First-principles data

reaction Al(N(CH3)2)(Cp)* → Al(Cp)* + N(CH3)2* on Al-terminated θ-CuAl2(001) by harmonic transition-state theory on optB88-vdW//rev-vdW-DF2 (remark: the same calculation in rev-vdW-DF2 missed its lab check on barriers) → log₁₀ of the forward rate constant k_f (s⁻¹) at 200 °C 3.5, log₁₀ of the forward rate constant k_f (s⁻¹) at 300 °C 5.3, log₁₀ of the forward rate constant k_f (s⁻¹) at 400 °C 6.5, log10 of the reverse reaction rate per site in s⁻¹ at unit coverages and 300 °C 10.1